Calculated properties

Crystal; Case; Functional; Remark; Fragmentation energy at 0 K [eV]
gas-phase dissociation GaMe2(NiPr2)⁺ → GaMe(NiPr2)⁺ + CH3; -; ωB97M-V//ωB97X-D3(BJ); not checked against measurements; 1.71
gas-phase dissociation RhMe(CO)2⁺ → RhMe(CO) + CO⁺; -; ωB97M-V//ωB97X-D3(BJ); not checked against measurements; 7.92
the gas-phase dissociation CF3OCHF2⁺ → CF3O + CHF2⁺; parent molecule: difluoromethyl trifluoromethyl ether; ωB97M-V//ωB97X-D3(BJ); "not checked against measurements; the ion is at best metastable"; 0.53
the gas-phase dissociation SnH2Ph⁺ → SnHPh⁺ + H; -; ωB97M-V//ωB97X-D3(BJ); not checked against measurements; 3.03
the gas-phase dissociation ZnMe(SiCl3)⁺ → Zn(SiCl3) + CH3⁺; -; ωB97M-V//ωB97X-D3(BJ); not checked against measurements; 3.82
MgH₂⁻(g) → MgH⁻(g) + H(g); -; ωB97M-V//ωB97X-D3(BJ); "not checked against measurements; the ion is at best metastable"; 2.20
gas-phase dissociation Hacac⁻ → CH3C(OH)CHCO⁻ (rearranged) + CH3; parent molecule: acetylacetone (enol); ωB97M-V//ωB97X-D3(BJ); "not checked against measurements; more diffuse functions might bind the anion more; the ion is at best metastable; a dipole-bound anion wouldn't show in this basis"; 0.83
gas-phase process Ru(CO)₃(OH₂)⁻ → Ru(CO)₂(OH₂)⁻ + CO (parent anion made up of loosely bound fragments); -; ωB97M-V//ωB97X-D3(BJ); not checked against measurements; 1.85